Simulation summary

We ran ωB97X-D3(BJ) on the gas-phase protolysis WBr5 + PH3 → W(PH2)Br4 + HBr and found that its newly formed W–P bond distance in product 1 is 2.32 Å, its Mayer's bond order for the new tungsten-phosphorus bond in the first-listed product is 1.38, its first product's Hirshfeld charge on tungsten is 0.32 e, its newly formed H–Br bond distance in product 2 is 1.42 Å and its second-product Mayer bond order for the newly created H–Br bond is 0.99.